Simulation summary

crystal  space group  functional  V/N [A^3/atom]
Mg2Hg2Zn  P4/m  r2SCAN meta-GGA  19.6